Task: estimate the DSH result for Sr_Ba in tetragonal perovskite BaTiO3 (1 of 8 replaced).
Answer: calculated largest gap near EF 4.372 eV and calculated energy separation between the highest filled and lowest empty states 4.372 eV
Experimentally, undoped BaTiO3 (P4mm) has a band gap of 3.25 eV.

Task: estimate the HSE06 result for Ni3AgAl4 [P4/mmm, tetragonal] (remark: doubtful: it includes the strain energy of another functional's geometry).
Answer: ΔEf -0.56 eV per atom

Q: What does PBEsol give for a TaRuAu(110) slab [I4mm, tetragonal] (7.0 Å thin film)?
A: The surface energy σ is 2.09 J m-2.

Task: estimate the rVV10 result for Sr2Pb4I11Br [Pm].
Answer: average distance from Br to its 3 nearest neighbors 3.076 Å and average distance from I to its 3 nearest neighbors 3.285 Å

Task: estimate the r²SCAN+SOC result for neutral Pt_Ga (8-fold site) in Sr2MgPt4Ga3 [P-4m2, tetragonal] (40-site supercell).
Answer: N(E) within ~0.4 eV of EF 0.417 states/eV per atom

Task: estimate the BEEF-vdW result for famatinite Cu3SbS4 [I-42m] (remark: doubtful: the average over energy may be far from the value at the Fermi level itself, and can even change the other way).
Answer: N(E) within ~0.4 eV of EF 0.290 states/eV per atom

Q: What does rev-vdW-DF2 give for neutral Rh_Pd in RhPd2Cu5 [I4/mmm, tetragonal] (32-atom host supercell, chemical potentials taken from the elemental phases) (remark: doubtful: it includes the strain energy of another functional's geometry)?
A: The formation enthalpy is 0.58 eV.

Task: estimate the r²SCAN result for Ag2CdSnTe2SSe [P1, triclinic].
Answer: absorption edge at α = 10 μm⁻¹ 1.509 eV, optical reflectivity at a wavelength of 589 nm 26.15 %, RI at 589 nm 2.857, absorption index k at 589 nm 0.773, RI at 193 nm 1.741 and absorption index k at 193 nm 1.980